Computed values

When aqueous [WO3(C9H6NO)(OH)]²⁻ (distorted octahedral, singlet, ligand bound by 1 phenolic O and 1 ring N; ligand, in any protonation state: 8-hydroxyquinolinate) is calculated with ωB97M-V/SMD//B3LYP-D4 with no outer waters, the W partial atomic charge (IAO) is 1.97 e, the intrinsic atomic orbital charge on the 8-hydroxyquinolinate ligand is -0.56 e, the q_IAO(OH ligand) is -0.63 e, the average IAO charge per oxo ligand is -0.92 e and the most positive H atomic charge (IAO) is 0.368 e.